DFT results

At the HSE06 level, a Se atom occupying a N lattice site (Se_N) in monoclinic Al3N4Y (No. 8) (ordered-alloy cell, site 2a, Al coordination number 4, mean interatomic distance to these Al atoms 2.02 Å) shows a d_min(Se–Al), q = +1 of 2.42 Å and a Se displacement from the ideal lattice site, charge state +1 of 0.13 Å.

According to HSE06, Se on O's site in YAG (Y3Al5O12) (Ia-3d) (remark: this charge state isn't settled) has a d_min(Se–Al), q = -1 of 2.19 Å and a Se displacement from the ideal lattice site, charge state -1 of 0.26 Å.